Computed values

r2SCAN+D3(BJ)-ATM run on BaTlO6I (P312, #149) finished: formation energy = -1.28 eV per atom
HSE run on HfNb3Se6 (R-3, #148) finished: formation energy = -1.02 eV per atom
WC run on MgSO4 (I-4, #82) finished: formation energy = -2.00 eV per atom; vs measured: MgSO4 (Cmcm): formation enthalpy -1284.9 kJ/mol (298 K)
TM run on Nb4AlC2P (P-6m2, #187) finished: formation energy = -0.75 eV per atom
GGA-PBEsol run on Li4Ag3AuS4 (C2/m, #12) finished: formation energy = -0.71 eV per atom
MS-PBEl run on SrCaPd2Si2 (P4mm, #99) finished: formation energy = -0.63 eV per atom
HSE run on Ba2Mg4Se5S (C2, #5) finished: formation energy = -1.69 eV per atom
HSE run on CuGePS (R3m, #160) finished: formation energy = -0.30 eV per atom
BLYP run on TiSiO4 (Cmmm, #65) finished: formation energy = -2.89 eV per atom
PET-OMat-S (machine-learned potential) run on ordered Sn0.25Ge0.125Si0.625 (Pmm2, #25) finished: formation energy = 0.10 eV per atom
r²SCAN run on Ba2SrGa3 (P-1, #2) finished: formation energy = -0.48 eV per atom
GGA-PBEsol run on SbPO4 (Cmcm, #63) finished: formation energy = -1.96 eV per atom
GGA-PBEsol run on CdBi2Te2Se2 (C2, #5) finished: formation energy = -0.20 eV per atom
HSE run on ZrTaW8 (P-1, #2) finished: formation energy = 0.03 eV per atom
HSE run on LaCuIrP2 (I-4m2, #119) finished: formation energy = -0.92 eV per atom
PET-MAD-S 1.6 (machine-learned potential) run on Ti5NbC3N3 (P3m1, #156) finished: formation energy = -1.47 eV per atom